With r²SCAN, we obtain for orthorhombic W3Co5B2 (Cmmm) a B0 of 284 GPa.
Calculations on rhombohedral CoNi4GeTe2 (R3m) with r²SCAN yield a B0 of 90 GPa.
Calculations on rhombohedral HfTiMn3SiH3 (R3m) with PBEsol yield a B0 of 193 GPa.
Calculations on orthorhombic YCuS2 (Pnma) with r²SCAN yield a B0 of 77 GPa.
Calculations on triclinic GaAl3O6 (P-1) with r2SCAN+rVV10 yield a B0 of 202 GPa.
Calculations on cubic Sc2Tc2O7 (Fd-3m) with r²SCAN yield a B0 of 209 GPa.
With r²SCAN, we obtain for rhombohedral Pd7Pt6Cu19 (R-3m) a B0 of 187 GPa.
With r²SCAN, we obtain for tetragonal Th3SeS2 (I4/mmm) a B0 of 117 GPa.